DFT results

According to r2SCAN, Rb₂KTmF₆ in C2/m, #12 has a hole band mass in a direction inclined at 12° to [001] of 12 m₀, a hole effective mass at 12° from the normal to the bc plane of 17 m₀ and a b-axis hole mass m_h,b of 31 m₀.